Relaxed structures from a DFT study of W on Si's site at the Frank partial of interstitial type in Si (Fd-3m)

They can include metastable forms and reference structures, such as a clean host or a free molecule. Learned potentials proposed many of the starting structures, and made any amorphous part.

The defect in the dipole's cell (Si623W, charge +2, net moment 1.3 μB), relaxed in r2SCAN:
624
Lattice="20.0514 -20.3168 -0.0005 20.2121 20.3168 -0.0013 0 0 15.3992" pbc="T T T"
Si 25.358 -12.396 0.02
Si 18.652 -9.754 0.019
Si 14.129 -9.148 0.008
Si 20.902 -9.008 0.036
Si 14.144 -6.759 0.043
Si 25.57 6.797 0.033
Si 18.803 9.017 0.035
Si 25.586 9.19 0
Si 21.051 9.769 0.014
Si 14.335 12.392 0.022
Si 25.372 -10.053 0.053
Si 27.659 -9.532 0.092
Si 27.652 -7.149 0.103
Si 20.931 -6.656 0.07
Si 29.915 -6.576 0.107
Si 23.213 -5.973 0.085
Si 16.379 -5.891 0.064
Si 29.933 -4.177 0.149
Si 23.262 -3.597 0.114
Si 16.394 -3.513 0.111
Si 25.557 -2.909 0.129
Si 11.806 -2.809 0.119
Si 18.675 -2.735 0.116
Si 25.778 -0.489 0.144
Si 21.057 2.75 0.111
Si 27.983 2.926 0.073
Si 23.336 3.53 0.097
Si 16.461 3.601 0.13
Si 23.34 5.912 0.054
Si 16.502 5.976 0.092
Si 9.778 6.555 0.127
Si 18.781 6.666 0.07
Si 12.045 7.133 0.112
Si 12.04 9.516 0.093
Si 14.325 10.048 0.055
Si 18.736 -0.365 0.178
Si 21.02 0.378 0.169
Si 14.173 2.892 0.16
Si 9.76 4.158 0.175
Si 14.185 0.473 0.272
Si 11.921 -0.295 0.425
W 28.197 0.395 0.386
Si 8.295 -1.337 1.475
Si 6.006 -1.134 1.603
Si 31.34 1.405 1.611
Si 33.681 -1.106 1.69
Si 5.948 1.128 1.666
Si 33.649 1.162 1.656
Si 3.837 1.958 1.749
Si 22.075 18.35 1.741
Si 19.73 -19.146 1.767
Si 6.384 -4.762 1.843
Si 8.504 -3.632 1.842
Si 35.802 -1.938 1.758
Si 37.793 1.983 1.754
Si 22.126 16.009 1.839
Si 19.924 19.16 1.763
Si 24.115 -16.059 1.878
Si 17.555 -15.991 1.85
Si 19.752 -15.201 1.865
Si 26.442 -13.252 1.945
Si 13.09 -13.183 1.881
Si 19.753 -12.869 1.904
Si 15.273 -12.217 1.898
Si 21.989 -12.143 1.922
Si 15.282 -9.86 1.931
Si 10.815 -9.559 1.897
Si 17.511 -9.009 1.948
Si 10.861 -7.182 1.892
Si 33.326 -4.742 1.91
Si 35.617 -4.244 1.878
Si 31.195 3.71 1.869
Si 6.362 4.739 1.903
Si 33.322 4.809 1.857
Si 28.849 7.238 1.893
Si 22.2 9.03 1.94
Si 28.891 9.615 1.896
Si 24.426 9.894 1.921
Si 17.706 12.151 1.92
Si 24.432 12.251 1.887
Si 19.94 12.882 1.898
Si 13.252 13.248 1.947
Si 26.614 13.229 1.868
Si 19.932 15.213 1.86
Si 28.741 -10.446 2.022
Si 22.012 -9.808 1.959
Si 24.289 -9.185 1.98
Si 31 -7.5 2.026
Si 24.313 -6.821 2.009
Si 17.531 -6.647 1.985
Si 26.594 -6.21 2.032
Si 12.985 -6.024 1.972
Si 19.795 -5.874 1.998
Si 12.975 -3.589 2.034
Si 19.835 -3.509 2.033
Si 22.131 -2.783 2.04
Si 15.238 -2.733 2.043
Si 24.514 2.748 2.015
Si 19.9 3.527 2.031
Si 26.759 3.627 2.011
Si 19.926 5.891 1.996
Si 26.735 6.07 1.961
Si 13.112 6.201 2.039
Si 22.188 6.668 1.975
Si 15.393 6.821 2.014
Si 8.697 7.49 2.036
Si 15.413 9.184 1.981
Si 17.688 9.815 1.957
Si 10.957 10.435 2.02
Si 26.635 -3.804 2.058
Si 28.916 -3.193 2.12
Si 22.226 -0.408 2.063
Si 24.547 0.347 2.07
Si 17.59 0.422 2.107
Si 17.61 2.797 2.055
Si 10.795 3.152 2.133
Si 13.076 3.795 2.076
Si 15.319 -0.34 2.168
Si 10.878 0.716 2.425
Si 28.949 -0.752 2.458
Si 8.822 -0.068 3.338
Si 30.918 0.068 3.473
Si 5.026 -1.923 3.55
Si 7.147 1.595 3.587
Si 34.642 1.95 3.596
Si 20.745 -18.341 3.696
Si 32.577 -1.597 3.659
Si 2.868 -1.157 3.657
Si 36.819 -1.142 3.682
Si 2.833 1.157 3.675
Si 36.796 1.172 3.674
Si 18.91 18.353 3.691
Si 20.826 -15.999 3.786
Si 23.045 -15.262 3.805
Si 16.471 -15.221 3.783
Si 16.435 -12.898 3.82
Si 23.077 -12.948 3.845
Si 18.648 -12.093 3.833
Si 11.962 -10.216 3.824
Si 9.711 -6.531 3.806
Si 5.179 -4.212 3.759
Si 9.73 -4.141 3.79
Si 32.258 -3.884 3.836
Si 7.442 3.881 3.825
Si 29.969 4.202 3.811
Si 34.514 4.243 3.777
Si 29.992 6.588 3.815
Si 32.13 7.737 3.809
Si 25.585 9.191 3.849
Si 27.742 10.264 3.821
Si 21.052 12.111 3.825
Si 27.787 12.628 3.799
Si 23.263 12.923 3.808
Si 16.615 12.954 3.842
Si 23.223 15.245 3.769
Si 16.64 15.27 3.803
Si 18.857 16.01 3.78
Si 25.359 -12.394 3.87
Si 25.374 -10.051 3.903
Si 18.654 -9.752 3.87
Si 27.661 -9.527 3.943
Si 14.124 -9.154 3.858
Si 20.903 -9.006 3.886
Si 14.143 -6.763 3.893
Si 20.931 -6.654 3.921
Si 23.211 -5.968 3.936
Si 16.379 -5.892 3.913
Si 23.343 3.525 3.935
Si 23.343 5.909 3.899
Si 16.502 5.976 3.94
Si 18.781 6.666 3.917
Si 25.571 6.797 3.883
Si 18.803 9.017 3.883
Si 12.04 9.517 3.942
Si 21.051 9.769 3.862
Si 14.326 10.047 3.905
Si 14.337 12.391 3.871
Si 27.659 -7.144 3.955
Si 29.925 -6.574 3.97
Si 29.947 -4.179 4.02
Si 23.262 -3.591 3.967
Si 16.396 -3.513 3.959
Si 25.551 -2.883 3.988
Si 11.806 -2.81 3.969
Si 18.678 -2.735 3.961
Si 18.755 -0.364 4.01
Si 21.05 0.377 3.988
Si 21.063 2.749 3.953
Si 14.173 2.891 4.008
Si 27.914 2.85 3.958
Si 16.461 3.601 3.976
Si 9.759 4.157 4.024
Si 9.777 6.555 3.976
Si 12.044 7.134 3.961
Si 25.578 -0.458 4.076
Si 14.184 0.472 4.119
Si 11.92 -0.296 4.273
Si 27.835 0.331 4.263
Si 8.29 -1.337 5.326
Si 31.413 1.369 5.414
Si 6.001 -1.134 5.455
Si 5.942 1.128 5.519
Si 33.694 1.151 5.514
Si 19.733 -19.146 5.621
Si 35.863 -1.954 5.627
Si 33.764 -1.112 5.58
Si 3.829 1.956 5.604
Si 37.798 1.983 5.613
Si 22.072 18.351 5.591
Si 19.921 19.159 5.615
Si 24.113 -16.06 5.728
Si 17.559 -15.991 5.704
Si 19.755 -15.201 5.717
Si 13.087 -13.193 5.73
Si 15.27 -12.222 5.748
Si 10.813 -9.563 5.747
Si 10.861 -7.184 5.741
Si 6.383 -4.76 5.694
Si 35.631 -4.254 5.731
Si 8.503 -3.631 5.692
Si 31.196 3.673 5.707
Si 33.313 4.798 5.709
Si 28.839 7.232 5.746
Si 28.889 9.609 5.746
Si 24.43 12.252 5.736
Si 19.941 12.881 5.747
Si 26.612 13.231 5.719
Si 19.933 15.213 5.709
Si 22.127 16.01 5.689
Si 26.441 -13.253 5.794
Si 19.755 -12.869 5.755
Si 21.99 -12.143 5.772
Si 15.279 -9.865 5.78
Si 22.012 -9.808 5.808
Si 24.289 -9.184 5.829
Si 17.507 -9.012 5.797
Si 17.526 -6.651 5.834
Si 12.985 -6.025 5.821
Si 19.789 -5.878 5.848
Si 33.336 -4.743 5.759
Si 6.36 4.738 5.753
Si 19.925 5.89 5.842
Si 26.724 6.061 5.813
Si 22.186 6.667 5.821
Si 22.199 9.03 5.788
Si 15.415 9.183 5.83
Si 17.689 9.814 5.806
Si 24.424 9.895 5.77
Si 17.707 12.15 5.769
Si 13.258 13.247 5.798
Si 28.742 -10.447 5.871
Si 31.006 -7.506 5.88
Si 24.312 -6.82 5.858
Si 26.593 -6.205 5.879
Si 26.631 -3.796 5.906
Si 12.976 -3.59 5.882
Si 19.824 -3.515 5.883
Si 22.113 -2.786 5.892
Si 15.238 -2.734 5.89
Si 22.153 -0.409 5.938
Si 17.595 0.421 5.944
Si 17.609 2.797 5.9
Si 24.483 2.753 5.876
Si 19.898 3.526 5.875
Si 26.736 3.622 5.869
Si 13.078 3.794 5.924
Si 13.113 6.2 5.888
Si 15.395 6.82 5.863
Si 8.697 7.489 5.886
Si 10.96 10.431 5.872
Si 28.908 -3.152 5.964
Si 15.322 -0.34 6.01
Si 24.423 0.355 5.972
Si 10.796 3.151 5.982
Si 28.836 -0.71 6.265
Si 10.88 0.715 6.274
Si 8.824 -0.068 7.187
Si 30.859 0.069 7.251
Si 5.019 -1.921 7.403
Si 7.149 1.595 7.434
Si 32.537 -1.59 7.48
Si 2.858 -1.157 7.512
Si 2.824 1.156 7.532
Si 36.801 1.171 7.536
Si 34.65 1.946 7.46
Si 20.733 -18.343 7.558
Si 20.824 -16 7.639
Si 16.467 -15.223 7.634
Si 5.177 -4.21 7.609
Si 9.731 -4.142 7.639
Si 36.844 -1.143 7.553
Si 29.966 4.181 7.647
Si 34.511 4.239 7.626
Si 27.787 12.626 7.648
Si 23.221 15.246 7.62
Si 18.861 16.008 7.633
Si 18.928 18.351 7.556
Si 23.044 -15.264 7.656
Si 16.433 -12.901 7.669
Si 23.076 -12.949 7.695
Si 25.358 -12.396 7.72
Si 18.646 -12.096 7.683
Si 11.96 -10.221 7.673
Si 18.651 -9.755 7.719
Si 14.121 -9.158 7.707
Si 20.9 -9.009 7.736
Si 14.14 -6.767 7.743
Si 9.712 -6.532 7.655
Si 32.254 -3.881 7.676
Si 7.443 3.881 7.674
Si 29.991 6.573 7.658
Si 25.562 6.801 7.73
Si 32.125 7.731 7.655
Si 18.803 9.017 7.733
Si 25.581 9.192 7.698
Si 21.05 9.768 7.712
Si 27.741 10.262 7.669
Si 21.051 12.11 7.676
Si 14.341 12.388 7.722
Si 16.62 12.95 7.695
Si 23.262 12.925 7.658
Si 16.646 15.264 7.657
Si 25.373 -10.052 7.751
Si 27.66 -9.528 7.791
Si 27.655 -7.145 7.8
Si 20.925 -6.658 7.77
Si 29.921 -6.568 7.813
Si 23.204 -5.973 7.784
Si 16.375 -5.896 7.763
Si 29.94 -4.169 7.849
Si 23.247 -3.596 7.816
Si 16.39 -3.516 7.809
Si 25.532 -2.889 7.835
Si 11.807 -2.81 7.818
Si 18.668 -2.738 7.811
Si 20.991 0.379 7.85
Si 21.043 2.751 7.807
Si 27.899 2.84 7.805
Si 23.317 3.535 7.791
Si 16.464 3.599 7.826
Si 23.332 5.916 7.752
Si 16.503 5.975 7.79
Si 9.778 6.553 7.825
Si 18.782 6.665 7.767
Si 12.046 7.129 7.81
Si 12.043 9.51 7.791
Si 14.328 10.044 7.754
Si 25.525 -0.465 7.933
Si 18.718 -0.366 7.867
Si 14.175 2.891 7.858
Si 9.76 4.155 7.873
Si 14.191 0.472 7.967
Si 11.925 -0.296 8.121
Si 27.778 0.317 8.09
Si 8.293 -1.337 9.173
Si 31.363 1.353 9.238
Si 6.005 -1.134 9.302
Si 33.721 -1.115 9.415
Si 5.947 1.128 9.367
Si 33.649 1.148 9.354
Si 19.717 -19.147 9.487
Si 6.383 -4.76 9.543
Si 8.504 -3.631 9.541
Si 35.83 -1.949 9.473
Si 3.834 1.957 9.452
Si 37.775 1.978 9.484
Si 31.188 3.66 9.548
Si 22.126 16.009 9.542
Si 22.069 18.351 9.453
Si 19.917 19.158 9.485
Si 24.114 -16.06 9.578
Si 17.553 -15.995 9.556
Si 19.75 -15.204 9.568
Si 26.441 -13.254 9.644
Si 13.083 -13.198 9.577
Si 19.751 -12.872 9.605
Si 15.266 -12.226 9.596
Si 21.986 -12.147 9.622
Si 15.276 -9.869 9.629
Si 10.812 -9.565 9.595
Si 17.504 -9.016 9.647
Si 10.861 -7.185 9.59
Si 33.334 -4.744 9.6
Si 35.627 -4.253 9.578
Si 6.362 4.737 9.602
Si 33.305 4.791 9.556
Si 28.841 7.224 9.59
Si 22.198 9.031 9.641
Si 28.89 9.604 9.592
Si 24.422 9.898 9.619
Si 17.707 12.149 9.623
Si 24.43 12.254 9.586
Si 19.941 12.881 9.6
Si 13.257 13.246 9.644
Si 26.612 13.232 9.566
Si 19.933 15.213 9.564
Si 28.742 -10.451 9.718
Si 22.008 -9.811 9.658
Si 24.285 -9.189 9.677
Si 31.006 -7.514 9.716
Si 24.305 -6.827 9.705
Si 17.522 -6.654 9.684
Si 26.585 -6.215 9.725
Si 12.984 -6.027 9.671
Si 19.784 -5.883 9.697
Si 26.616 -3.809 9.747
Si 12.975 -3.591 9.733
Si 19.815 -3.52 9.733
Si 22.1 -2.791 9.741
Si 15.237 -2.734 9.743
Si 24.464 2.754 9.724
Si 19.895 3.528 9.734
Si 26.716 3.629 9.705
Si 19.923 5.892 9.697
Si 26.718 6.066 9.657
Si 13.114 6.199 9.739
Si 22.183 6.668 9.677
Si 15.395 6.819 9.714
Si 8.697 7.487 9.735
Si 15.415 9.183 9.682
Si 17.69 9.813 9.658
Si 10.96 10.426 9.716
Si 28.891 -3.167 9.795
Si 22.109 -0.414 9.784
Si 17.586 0.421 9.808
Si 24.359 0.357 9.804
Si 17.606 2.797 9.756
Si 10.796 3.151 9.832
Si 13.078 3.793 9.775
Si 15.317 -0.34 9.867
Si 28.808 -0.724 10.069
Si 10.883 0.715 10.123
Si 8.827 -0.069 11.035
Si 30.811 0.058 11.093
Si 5.029 -1.923 11.252
Si 32.503 -1.592 11.326
Si 7.152 1.595 11.284
Si 34.572 1.93 11.329
Si 20.745 -18.342 11.405
Si 2.872 -1.157 11.362
Si 36.792 -1.146 11.415
Si 2.833 1.156 11.38
Si 36.743 1.168 11.4
Si 18.89 18.354 11.413
Si 20.826 -16 11.488
Si 23.045 -15.263 11.506
Si 16.458 -15.23 11.484
Si 16.427 -12.906 11.518
Si 23.076 -12.95 11.544
Si 18.641 -12.1 11.532
Si 11.96 -10.22 11.522
Si 9.711 -6.531 11.503
Si 5.18 -4.213 11.46
Si 9.731 -4.141 11.489
Si 32.252 -3.888 11.519
Si 7.444 3.881 11.524
Si 29.965 4.176 11.489
Si 34.497 4.229 11.476
Si 29.993 6.571 11.506
Si 32.125 7.731 11.502
Si 25.581 9.197 11.546
Si 27.742 10.265 11.515
Si 21.052 12.11 11.528
Si 27.787 12.628 11.495
Si 23.264 12.923 11.509
Si 16.615 12.953 11.546
Si 23.223 15.244 11.472
Si 16.638 15.269 11.509
Si 18.854 16.009 11.485
Si 25.357 -12.398 11.569
Si 25.371 -10.056 11.6
Si 18.648 -9.759 11.569
Si 27.658 -9.538 11.639
Si 14.121 -9.158 11.556
Si 20.897 -9.013 11.585
Si 27.653 -7.158 11.642
Si 14.14 -6.766 11.593
Si 20.92 -6.663 11.619
Si 23.199 -5.98 11.632
Si 16.375 -5.895 11.613
Si 27.876 2.86 11.638
Si 23.336 5.914 11.606
Si 16.502 5.976 11.642
Si 18.781 6.666 11.62
Si 25.562 6.806 11.577
Si 18.803 9.017 11.586
Si 12.041 9.513 11.641
Si 21.05 9.769 11.564
Si 14.326 10.047 11.605
Si 14.336 12.392 11.573
Si 29.921 -6.596 11.65
Si 29.943 -4.208 11.656
Si 23.236 -3.606 11.664
Si 16.39 -3.515 11.661
Si 25.519 -2.904 11.674
Si 11.806 -2.809 11.668
Si 18.67 -2.737 11.666
Si 25.449 -0.483 11.747
Si 18.726 -0.365 11.728
Si 21.005 0.378 11.721
Si 21.049 2.75 11.663
Si 14.174 2.892 11.71
Si 23.328 3.531 11.654
Si 16.462 3.6 11.679
Si 9.761 4.156 11.724
Si 9.778 6.554 11.675
Si 12.046 7.131 11.66
Si 27.665 0.339 11.814
Si 14.186 0.472 11.821
Si 11.922 -0.295 11.973
Si 8.297 -1.337 13.024
Si 31.234 1.292 13.148
Si 6.009 -1.134 13.153
Si 5.951 1.128 13.216
Si 33.557 1.139 13.237
Si 19.723 -19.147 13.324
Si 35.765 -1.939 13.34
Si 33.631 -1.12 13.3
Si 3.84 1.958 13.3
Si 37.783 1.981 13.314
Si 22.074 18.35 13.294
Si 19.924 19.159 13.32
Si 24.115 -16.059 13.427
Si 17.555 -15.994 13.402
Si 19.752 -15.202 13.416
Si 13.077 -13.203 13.425
Si 15.263 -12.229 13.445
Si 10.814 -9.559 13.443
Si 10.861 -7.182 13.439
Si 6.385 -4.762 13.393
Si 35.615 -4.248 13.43
Si 8.505 -3.632 13.391
Si 31.163 3.632 13.401
Si 33.29 4.781 13.402
Si 28.848 7.238 13.436
Si 28.89 9.614 13.438
Si 24.432 12.251 13.437
Si 19.94 12.881 13.449
Si 26.615 13.229 13.417
Si 19.932 15.213 13.411
Si 22.126 16.008 13.391
Si 26.441 -13.253 13.494
Si 19.751 -12.871 13.454
Si 21.988 -12.145 13.472
Si 15.276 -9.869 13.479
Si 22.01 -9.81 13.507
Si 24.288 -9.189 13.527
Si 17.505 -9.015 13.497
Si 17.524 -6.653 13.534
Si 12.985 -6.024 13.521
Si 19.788 -5.88 13.549
Si 33.323 -4.74 13.454
Si 6.362 4.738 13.452
Si 19.924 5.891 13.547
Si 26.725 6.081 13.502
Si 22.185 6.669 13.528
Si 22.199 9.031 13.491
Si 15.413 9.184 13.531
Si 17.688 9.815 13.508
Si 24.425 9.894 13.471
Si 17.705 12.151 13.472
Si 13.25 13.249 13.497
Si 28.74 -10.449 13.57
Si 31 -7.509 13.572
Si 24.306 -6.825 13.554
Si 26.592 -6.231 13.571
Si 26.611 -3.822 13.591
Si 12.975 -3.589 13.583
Si 19.823 -3.516 13.586
Si 28.917 -3.231 13.601
Si 22.112 -2.788 13.597
Si 15.237 -2.733 13.594
Si 24.495 2.744 13.583
Si 17.607 2.797 13.607
Si 19.896 3.527 13.586
Si 26.739 3.649 13.561
Si 13.077 3.795 13.626
Si 13.113 6.201 13.589
Si 15.394 6.821 13.564
Si 8.697 7.488 13.585
Si 10.958 10.429 13.569
Si 22.156 -0.411 13.652
Si 15.318 -0.339 13.719
Si 24.437 0.339 13.698
Si 17.588 0.422 13.662
Si 10.796 3.152 13.683
Si 28.51 -0.826 13.769
Si 10.882 0.716 13.974
Si 8.827 -0.069 14.887
Si 5.028 -1.923 15.1
Si 30.631 0.096 15.107
Si 7.153 1.595 15.135
Si 34.606 1.947 15.139
Si 20.746 -18.34 15.246
Si 32.386 -1.573 15.212
Si 2.87 -1.157 15.207
Si 36.816 -1.143 15.239
Si 2.835 1.157 15.225
Si 36.769 1.171 15.228
Si 18.907 18.352 15.246
Si 20.827 -15.999 15.336
Si 16.462 -15.223 15.329
Si 5.18 -4.213 15.308
Si 9.732 -4.142 15.339
Si 34.501 4.241 15.316
Si 30.008 4.27 15.349
Si 27.789 12.626 15.347
Si 23.223 15.244 15.32
Si 18.853 16.009 15.332
Si 23.046 -15.262 15.355
Si 16.43 -12.9 15.367
Si 23.077 -12.948 15.394
Si 18.644 -12.095 15.382
Si 11.969 -10.2 15.371
Si 9.712 -6.532 15.355
Si 32.245 -3.884 15.382
Si 7.444 3.881 15.374
Si 30.02 6.63 15.356
Si 32.147 7.761 15.354
Si 27.744 10.261 15.367
Si 21.052 12.111 15.376
Si 23.264 12.923 15.358
Si 16.613 12.955 15.394
Si 16.636 15.271 15.356
